{"formula": "O vacancy near the interface of monoclinic HfO2 with its (001) face on amorphous SiO2", "case": "0.2 Å into the monoclinic HfO2 from interface 1, at a site bonded to 2 Hf + 1 Si", "xc": "HSE06", "remark": "one site in one model; one charge is only metastable; the defect moves or rebonds away from this site; this method missed its lab check", "trap level E_t(+2/+1) above E_V of monoclinic HfO2 [eV]": 6.41, "(+2/+1) charge transition level below the CBM of monoclinic HfO2 [eV]": -0.73, "trap energy E_T − E_V for the +2/+1 transition, with respect to the a-SiO2 valence band [eV]": 6.95, "energy from the +2/+1 transition level up to the amorphous SiO2 CBM [eV]": 0.52}